First-principles data

crystal & system & functional & remark & core-level W 4f7/2 binding energy (from the Fermi level, calibrated to one measured line) [eV] & core-level W 4f7/2 binding-energy shift (relative to the substrate's own line) [eV] \\
\hline
pristine W(110) & surface W atom (bonded to H and 10 W, and to C of the adsorbate; 0.1 Å above the adsorbate-free surface's top heavy atom; one of 2 alike) beside reacted SiH3(NiPr2) (split into C6H16NSi (on W) and H (on W)), surface coverage 0.88 nm⁻² & PBEsol ΔSCF on r2SCAN+rVV10 geometries & its lab check passed, but had no case like this; other products may be lower & 31.23 & -0.16 \\